* MoPd2NiGe2 in P-4m2, -0.8% biaxial strain in the (100) plane: PBEsol (remark: doubtful: the cells may differ in a second way, such as a distortion that only some of them made, so their differences needn't come from the stated change) density of states within about 0.2 eV of the Fermi level 0.949 states/eV per atom, energy relative to the unstrained cell -0.070 meV/atom
* silver cobalt oxide in P4/mmm, at 16 gigapascals: PBE (remark: not the ground state) density of states within about 0.2 eV of the Fermi level 1.064 states/eV per atom, mean Fermi velocity 2.324 10⁵ m/s, spin polarisation near the Fermi level -65.01 %, largest spin moment on one atom 2.562 μB
* Ba<sub>2</sub>Ag<sub>2</sub>PBi in P-6m2, (11-20) biaxial strain, ε<sub>∥</sub> = +1.5%, ε<sub>⊥</sub> = 0: PBE (remark: doubtful) density of states within about 0.2 eV of the Fermi level 0.081 states/eV per atom
* Sr2HfTaO6 in C2/m: vdW-DF-C09 density of states within about 0.2 eV of the Fermi level 0.207 states/eV per atom
* ScNbSe<sub>6</sub> (scandium niobium selenide), ultrathin sheet: r2SCAN (remark: doubtful) density of states within about 0.2 eV of the Fermi level 0.225 states/eV per atom
* Pt-Zn compound Pt<sub>3</sub>Zn in Pm-3m, constrained to the Pt<sub>3</sub>Sn lattice: PBEsol density of states within about 0.2 eV of the Fermi level 0.993 states/eV per atom, mean Fermi velocity 3.976 10⁵ m/s, shear modulus (Hill average) 48.73 GPa, Young's modulus (Hill average) 130.8 GPa, elastic constant C11 183.8 GPa, elastic constant C12 115.5 GPa
* AlCu in R-3m: WC density of states within about 0.2 eV of the Fermi level 0.323 states/eV per atom, mean Fermi velocity 9.677 10⁵ m/s
* ordered Hf<sub>1.5</sub>Ti<sub>1.5</sub>C<sub>2</sub> in P3m1: r2SCAN (remark: doubtful) density of states within about 0.2 eV of the Fermi level 0.252 states/eV per atom